Simulation summary

r2SCAN run on tetragonal Be2SiO4 (110) surface in I-42d finished: ionization energy = 8.9 eV
VASP (PBEsol with hybrid band edges) run on BP (dopant: Be, doping density: 10^19/cm³, growth: 1100 °C at anion share 0.5) finished: log10 of the holes per cm³ = 18.76, log10 of the compensating charge per cm³ = 14.72, log10 of the solubility per cm³ = 18.90, supersaturation = 0.0536 eV